Simulation summary

tetragonal Ni4VNb4P4 (No. 87) by r²SCAN -> interband ε2 (3 eV) 16, interband ε2 (5 eV) 11
orthorhombic NpBa2O3N (No. 71) by r²SCAN shifted to the HSE06 gap -> refractive index at 589 nm (along a) 2.38, refractive index at 589 nm (along b) 2.07, refractive index at 589 nm (along c) 2.10
CaMn(PO4)2 (P-3) by r²SCAN+U -> electron density of states mass 14 m_e, effective density of conduction states at 300 K 1.3e+21 per cm³, distance to the next conduction band of its spin 0.00 eV, distance to the conduction bottom of the other spin 0.71 eV, hole mass 3.0 m_e, hole density of states mass 3.1 m_e
tetragonal Ga4Pd3NiSr2 (No. 115) by r²SCAN -> interband ε2 (0.5 eV) 91, interband ε2 (0.75 eV) 55, interband ε2 (1 eV) 35, interband ε2 (1.25 eV) 24, interband ε2 (1.5 eV) 20, interband ε2 (2 eV) 11